{"compound": "NiAu6", "space_group": "R-3m, #166", "method": "EAM (force field)", "single-crystal elastic constant C11 [GPa]": 194.5, "single-crystal elastic constant C12 [GPa]": 134.0, "single-crystal elastic constant C13 [GPa]": 114.3, "single-crystal elastic constant C33 [GPa]": 215.6, "single-crystal elastic constant C44 [GPa]": 9.76}